Computed values

crystal, system, theory, remark, NQCC C_Q for Ga-71 [MHz], asymmetry parameter η of the electric field gradient tensor
amorphous InGaZnO4, "Ga atom (neighbours O at 1.86, 1.89, 1.94, 2.07 and 2.08 Å; nearest metal Ga at 3.05 Å; 2.65 Å from the defect) at interstitial H (charge +1; as a hydroxyl; nearest metals Ga at 2.4 Å, Ga at 2.7 Å, Zn at 2.7 Å, Ga at 2.8 Å and Ga at 3.2 Å)", HSE06 on r2SCAN geometries, "such values missed their lab check; a learned potential made the glass; includes a lasting rearrangement of the glass; the sign means little, as η is near 1", 31.1, 0.94